Simulation summary

Mn4Cu2Ga2N (I4/mmm) by r²SCAN → largest atomic moment 3.29 μB, magnetisation 0.04 T, size of the spin polarisation at Fermi level 9 %, lead of parallel spins over the best other order -71 meV per magnetic atom
TiAu6 (P4/n) by r²SCAN (remark: the magnetic order is undecided) → largest atomic moment 0.65 μB, magnetisation 0.01 T, size of the spin polarisation at Fermi level 16 %, lead of parallel spins over the best other order -1 meV per magnetic atom
Fe3O4F (Cmcm) by r²SCAN → largest atomic moment 3.71 μB, magnetisation 0.00 T, lead of parallel spins over the best other order -291 meV per magnetic atom
CaFe2Si2 (I4/mmm) by r²SCAN → largest atomic moment 2.35 μB, magnetisation 0.00 T, size of the spin polarisation at Fermi level 0.00 %, lead of parallel spins over the best other order -7 meV per magnetic atom
tetragonal BaFe2As2 (I4/mmm) by GGA-PBEsol → largest atomic moment 1.12 μB, magnetisation 0.00 T, size of the spin polarisation at Fermi level 0.00 %, lead of parallel spins over the best other order -12 meV per magnetic atom; vs experiment: ordered moment 0.87 μB (for Fe)
WMn2Al2Si4 (I4/mmm) by r²SCAN → largest atomic moment 0.24 μB, magnetisation 0.00 T, size of the spin polarisation at Fermi level 0.00 %, lead of parallel spins over the best other order -203 meV per magnetic atom
SrCuO2 (P6/mmm) by r²SCAN (remark: the magnetic order is undecided) → largest atomic moment 0.50 μB, magnetisation 0.06 T, size of the spin polarisation at Fermi level 53 %, lead of parallel spins over the best other order -28 meV per magnetic atom
Fe(OH)3·H2O (R3) by r²SCAN+U+rVV10 (remark: the magnetic order is undecided) → largest atomic moment 3.97 μB, magnetisation 0.25 T, lead of parallel spins over the best other order -71.3 meV per magnetic atom